Calculated properties

At the RPA@r2SCAN level, monoclinic Si2SeS in C2 shows an excess enthalpy over a mechanical mixture of C2/m SiS and C2/m SiSe of 1.327 meV/atom.